DFT results

crystal & space group & system & functional & remark & result \\
\hline
clean Ni(111) & - & ordered monolayer of the alkyne C8H6 (R-C≡CH → RCC* + ½ H2, R = phenyl), areal density 3.85 nm⁻², 2-molecule supercell & rev-vdW-DF2 & not checked against measurements & energy of reaction per attached molecule starting from the unfunctionalised substrate and the gas (negative if downhill) -2.22 eV; ΔE$_{rxn}$ per unit area (vs uncoated surface + gas, negative if exothermic) -8.5 eV/nm²; work function Φ of the uncoated substrate 5.37 eV \\
β-Ga$_2$O$_3$ & C2/m, #12 & Ga vacancy neighboring a F-for-O substitution, Ga site with 4 O neighbours at a mean 1.84 Å and O site with 3 Ga neighbours at a mean 1.91 Å, magnetic moment 1 μ_B at q = -1 and 0 μ_B at q = -2, metastable configuration at q = -1 & HISS & such barriers missed their lab check, and real ones can be far lower & classical activation energy for electron capture at charge -1, from the CC diagram 0.48 eV; Marcus barrier for electron capture in charge state -1 0.51 eV \\
4H-SiC & - & Cr-for-C substitution, 4H structure, k-site C replaced by Cr at 1x10^20 cm^-3, charge-neutral, spin state 2S = 2, relaxed to an off-site interstitial-plus-vacancy-type configuration, average over all directions & PBEsol (partly with r2SCAN force constants) + T-matrix and Boltzmann transport & the same calculation in r2SCAN missed its lab check; leaves out scattering by the defect's spin or reorientation; from a small supercell, whose images affect the defect strongly & relative lowering of the 300 K lattice thermal conductivity 65 %; additional thermal resistivity at 300 K 4.4 m K/kW \\
Mo at the Σ7 (321)[-111] symmetric tilt grain boundary in fcc Rh & - & 1.23 solute atoms per nm² & RPBE & the same calculation in r2SCAN missed its lab check; the solute's site lies off the boundary plane & solute segregation energy from its most stable site in bulk Rh to the most favourable segregation site (negative for exothermic segregation) -0.02 eV \\